Simulation summary

| Formula | Symmetry | System | Method | Lattice strain Δd/d0 of the (001) planes [%] |
|---|---|---|---|---|
| tetragonal V2LuYO8 | I-4m2, no. 119 | under biaxial strain of +2% in the (001) plane | GGA-PBE | -1.044 |
| tetragonal Hf2N | P42/mnm, no. 136 | under biaxial strain of +2.4% in the (001) plane | GGA-PBEsol | -1.140 |
| InGa2B2P5 | I-4m2 | +0.5% biaxial strain in the (001) plane | GGA-PBEsol | -0.317 |
| La2Sb | I4/mmm | -1% biaxial strain in the (001) plane | GGA-PBE | 0.628 |
| tetragonal ordered Ba0.5Ca0.5TiO3 | P4mm, no. 99 | under biaxial strain of +1% in the (001) plane | GGA-PBE | -2.644 |
| tetragonal ordered In0.125Al0.875N | P4/mmm, no. 123 | under biaxial strain of +1% in the (001) plane | GGA-PBEsol | -0.765 |
| tetragonal FeMnSr2O6 | P4/mmm, no. 123 | under biaxial strain of +1.5% in the (001) plane | GGA-PBEsol | -1.006 |
| tetragonal CoCuMg14O16 | P4/mmm, no. 123 | under biaxial strain of -1.5% in the (001) plane | GGA-PBEsol | 1.153 |